First-principles data

Formula; System; Method; Remark; ⁷¹Ga quadrupolar coupling constant C_Q [MHz]
low-density amorphous structure of InGaZnO₄ at 5.53 grams per cubic centimetre; "Ga atom (bonded to 4 O; 2.23 Å from the defect) at interstitial H (charge -1; as a hydroxyl; nearest metals Ga at 2.2 Å, Zn at 2.4 Å, In at 2.7 Å, Ga at 2.8 Å and Zn at 2.9 Å)"; LAK on r²SCAN geometries; "such values missed their lab check; a learned potential made the glass; metals trap two of the electrons, and in HSE06 such forms are almost never as stable as charge +1; includes a lasting rearrangement of the glass; the sign means little, as η is near 1"; -15.4